First-principles data

When an O atom (neighbours Ga at 1.86 Å (which has 4 O), Ga at 1.99 Å (5 O), Zn at 2.04 Å (4 O), Zn at 2.47 Å (4 O); 2.45 Å from the defect) at an O vacancy holding one H (charge +1; as H on metal; the missing O was bonded to 1 Ga and 3 Zn; nearest metals Ga at 1.8 Å, Zn at 2.1 Å, Zn at 2.3 Å, Zn at 2.8 Å and Zn at 2.9 Å) in non-crystalline InGaZnO4 formed by cooling at 270 kelvin per picosecond is calculated with r2SCAN (remark: such values missed their lab check; a learned potential made the glass), the ¹⁷O quadrupolar coupling constant C_Q is -3.21 MHz and the quadrupolar asymmetry parameter ηQ is 0.77.